Calculated properties

| Formula | Symmetry | System | Theory | Remark | Result | measured |
|---|---|---|---|---|---|---|
| TaNbAsBi | Cm | - | HSE06 hybrid DFT | - | computed electronic band gap 0.00 eV | - |
| Ge2N2O | Cmc21 | +2% uniaxial strain along [010] | DFT-LDA | - | strain energy per atom 2.599 meV/atom; uniaxial tensile stress (negative in compression) 3.117 GPa | - |
| Sn₃Ge₃Si₂ | R3m | - | r2SCAN meta-GGA | - | formation enthalpy 0.16 eV per atom | - |
| Cd₅BeS₅Te | P3m1 | - | MACE-MPA-0 (machine-learned potential) | - | lowest optical-branch frequency at the BZ center (negative for an imaginary mode) 20.20 cm⁻¹ | - |
| Mo₇Ru | Im3̄m | in the unit cell of V₇Ru | MACE-MPA-0 (machine-learned potential) | - | bulk modulus 502 GPa | - |
| CsCl-type CsBr | - | - | GW (G₀W₀@HSE06) | - | computed electronic band gap 7.17 eV | band gap = 7.3 eV (CsCl type, mostly low-temperature values) |
| C₆H₄N₂S₄ | P2₁/c | - | rVV10 | - | absorption edge at α = 10 μm⁻¹ 0.372 eV; spectral reflectance at 589 nm 20.62 %; refractive index at 589 nm 1.609; 589 nm extinction coefficient 1.141; refractive index at 193 nm 1.487; 193 nm extinction coefficient 0.492 | - |
| FeCo₂Al | P4/mmm | - | MACE-MPA-0 (machine-learned potential) | without LO-TO splitting | highest-frequency Γ mode without LO–TO splitting 347 cm⁻¹ | - |